{"compound": "RbLaTl2Br6", "space_group": "R3", "method": "r²SCAN", "reciprocal of the direction-averaged inverse hole effective mass [m_0]": 1.425}